Computed values

Within HSE06, CsPdO6I(11-20) in #149 (film 7.7 angstroms in thickness) is found to have a γ_surf of 0.99 J/m^2.
Within PBEsol, Pt_Ni in NbIrNiZn in #119 (site fraction 1/8) is found to have a ΔE_sub of -0.55 eV.
N_i^{0} in Sc3Pt2Ag3 in #157 (24-atom host supercell, chemical potentials taken from the elemental phases) was studied in PET-OMAD-S (machine-learned potential), where its formation energy equals -0.17 eV.
RhPt2Zn in #166 was studied in HSE06 (remark: doubtful: it includes the strain energy of another functional's geometry), where its E_f equals -0.31 eV per atom.
Within PBEsol, Fe3CoNi3(11-20) in #160 (film 4.9 angstroms in thickness) is found to have a mean NN distance of 2.361 Å, a slab thickness d between the centres of the outermost atoms of 3.784 Å and a minimum nearest-neighbour distance of 2.314 Å.
MgCd8 in #139 was studied in HISS, where its mean density of states in a window of roughly ±0.4 eV centred on E_F equals 0.312 states/eV per atom.
Within r2SCAN, Zr3Ga3Al in #12 is found to have an E_f of -0.69 eV per atom.
Within PBEsol+DMFT, MgMnSe2 in P-4m2 is found to have a maximum dynamically screened moment of a d shell in the paramagnetic state of 4.805 Bohr magnetons and a max. instantaneous d moment of 4.825 Bohr magnetons.
ordered Sr0.5Ca0.5CuF4 in #82 was studied in r2SCAN, where its a equals 5.539 Å and its cell parameter along the c axis equals 10.55 Å.
P_As^{0} (site 2 of 3) in ordered Ga0.2Al0.8P0.4As0.6 in #160 (70-atom host supercell, chemical potentials taken from the elemental phases) was studied in LDA (remark: doubtful: it includes the strain energy of another functional's geometry), where its formation energy equals -0.24 eV.
Within PBEsol, a neutral C interstitial in Y5CS5 in P-1 (33-atom cell) is found to have a mean density of states in a window of roughly ±0.4 eV centred on E_F of 0.154 states/eV per atom.
V_Cd^{0} (site 4 of 4) in Cd7Se5Te2 in #119 (periodic cell with 28 atoms) was studied in vdW-DF2, where its theoretical max. energy gap near E_F equals 0.427 eV and its theoretical HOMO-LUMO gap equals 0.427 eV.
Y4ScAs5 in #87 was studied in PET-OMat-S (machine-learned potential), where its volume per atom equals 24.0 Å³ per atom.
Within PBEsol, a neutral C interstitial in Sr3LaFe4O12 in Im-3m (40-atom cell, from the pure elements) (remark: doubtful) is found to have a formation energy of 3.34 eV.
Within HSE06, Ti_Bi in BiCrS3 in #2 (site fraction 1/6) is found to have a total spin magnetic moment of the cell of 19 Bohr magnetons and a largest local magnetic moment (spin contribution) of 3.177 Bohr magnetons.
A 2D form of GeP in #160 (4 monolayers) was studied in r2SCAN+D3(BJ) (remark: doubtful), where its E_vac − E_CBM equals 4.57 eV.
A neutral Ba vacancy (site 2 of 3) in Ba3LaS4 in P2/c (32-atom cell, from the pure elements) was studied in PET-OMat-S (machine-learned potential), where its formation energy equals 1.74 eV.
The (101) surface of Ta4MnSi in P4/mcc (7.8 Å film) was studied in LDA, where its mean density of states in a window of roughly ±0.2 eV centred on E_F equals 1.003 states/eV per atom.
Within PET-OMAD-S (machine-learned potential), Pb_Zr in Al4Zr2C5 in #166 (site fraction 1/6) is found to have a ΔE_sub of 6.86 eV.
V_Te^{0} (site 2 of 2) in a sheet of SiTe2 (periodic cell with 24 atoms) was studied in r2SCAN, where its E_vac − E_CBM equals 3.67 eV.
ordered Cd0.5Hg0.5S0.25Te0.75(010) in #8 (film 4.5 angstroms in thickness) was studied in HISS, where its E_vac − E_CBM equals 3.45 eV.
Within r2SCAN+rVV10, Ge_Mn in Ac2MnNiO6 in #12 (site fraction 1/4) is found to have a total spin magnetic moment of the cell of 17 Bohr magnetons and a largest local magnetic moment (spin contribution) of 2.795 Bohr magnetons.
A film, in (110) orientation, of Sr5MgIn4 (approx. thickness 9 Å, Hg instead of the outermost In) was studied in PBEsol, where its mean NN distance equals 3.364 Å, its thickness t measured between outermost atomic centres equals 5.706 Å and its nearest-neighbour distance from a substitution site to the rest of the slab equals 3.256 Å.
Within PBEsol, the (110) surface of Cs2RbGaF6 in Fm-3m (9.7 Å film) is found to have a γ_surf of 0.33 J/m^2.